- MoPt₃Cu₂ (P4/mmm, No. 123), (101) face, 8.0-Å-thick slab: optB88-vdW density of states within about 0.2 eV of the Fermi level 0.715 states/eV per atom
- Ca₄Zn₃Cu₃Al₂ (Pm, No. 6): r2SCAN+D4 (remark: doubtful) energy of mixing from Ca2Zn3Al and Ca2Cu3Al in the P63/mmc structure -0.284 meV/atom
- BaIr₄Si₄ (I4/m, No. 87), Sb_Si center, on 1 of 12 sublattice sites: DFT-LDA (remark: doubtful: it includes the strain energy of another functional's geometry) substitution energy 2.56 eV
- Nb₄Mo₃Ru₇ (P2/m, No. 10), Ta_Mo center (8-fold site), on 1 of 6 sublattice sites: HSE substitution energy -1.57 eV
- Cu₈Li₃Zn₃ (C2/m, No. 12): SG4 (remark: doubtful: it includes the strain energy of another functional's geometry) energy of mixing from Cu4Zn3 and Cu4Li3 in the Immm structure -40.75 meV/atom
- K2VBr6 (Fm-3m): GGA-PBEsol bulk modulus 16 GPa
- Ba5SSe4 (Immm), Cl substituting for Se (site 2 of 2), 1 in 20: HSE substitution energy 0.28 eV
- FePt₄ (I4/m, No. 87): LDA+SOC density of states within about 0.4 eV of the Fermi level 1.181 states/eV per atom, largest spin moment on one atom 2.930 μB, largest orbital moment on one atom, in size 0.033 μB
- auricupride (AuCu₃), W_Au center, on 1 of 8 sublattice sites: GGA-PBEsol density of states within about 0.4 eV of the Fermi level 0.388 states/eV per atom
- LiCa₅Zn₅Sn (Imm2, No. 44): r²SCAN (remark: doubtful: the cell and its end members may not have kept one structure) energy of mixing from Ca6Zn5Sn and Li6Zn5Sn in the Immm structure 25.77 meV/atom
- Y2Ag2TeS3 (Cm): GGA-PBEsol hole mass (harmonic mean over directions) 0.446 m_e, shear modulus (Hill average) 28.44 GPa, Young's modulus (Hill average) 74.54 GPa, highest zone-centre vibration of the computed cell 303.2 cm⁻¹, energy of mixing from YAgS2 and YAgTe2 in the P-421m structure 22.38 meV/atom, Poisson's ratio (Hill average) 0.310
- Na₂SnBr₄ (Cmmm, No. 65), neutral V_Br center (4-fold site), vs. pure elements, 28 atoms/cell: r2SCAN+rVV10 defect formation energy 3.13 eV
- LaZnSi (P6̄m2, No. 187): OFR2 density of states within about 0.4 eV of the Fermi level 0.624 states/eV per atom
- RbK2OCl (P4/mbm): MACE-MPA-0+D3(BJ) (machine-learned potential) shear modulus (Hill average) 12.65 GPa, Young's modulus (Hill average) 32.43 GPa, elastic constant C11 40.69 GPa, elastic constant C12 17.74 GPa, elastic constant C13 14.26 GPa, elastic constant C33 48.99 GPa
- In4N2PSb (P1): PET-MAD-S 1.6 (machine-learned potential) volume 22.1 Å³ per atom
- Ba₃Cu₂O₅, (010)-oriented film, about 8 Å thick, orientation given in the ordered crystal's axes, with calcium in place of the outermost barium: GGA-PBEsol electron affinity 3.50 eV
- YFe₂GeP (I4mm, No. 107), (100) face, 7.7-Å-thick slab: r²SCAN net moment 0.89 μB per atom
- Ga4PAs2Sb (I-4): SCAN hole mass (harmonic mean over directions) 0.097 m_e
- HfCo2P2 (P-3m1), neutral Co vacancy, 30-atom cell, from the pure elements: r2SCAN+rVV10 defect formation energy 1.08 eV
- Y₅SnS₄ (I4/m, No. 87), (001) face, 11.2-Å-thick slab: HSE theoretical band gap 0.00 eV
- W₂GaSi₃ (P4mm, No. 99), neutral V_W center (next to 1 Ga and 9 Si), 24-site supercell: r²SCAN mean outward shift of the defect site's first shell of neighbours -0.006 Å, largest shift of a host atom 0.079 Å
- Zr₂Co₂Sn (Cmmm, No. 65): r²SCAN volume 17.4 Å³ per atom
- alpha-cristobalite SiO₂ (P4₁2₁2, No. 92), vanadium substituting for Si, on 1 of 8 sublattice sites: HSE lattice constant a 5.151 Å, lattice constant c 7.103 Å, mean distance from the doped site to its 4 nearest neighbours 1.765 Å, change in volume per atom 3.869 %
- Ni2AsSe2 (P63/mmc), sheet, 2 layers: r²SCAN theoretical band gap 0.00 eV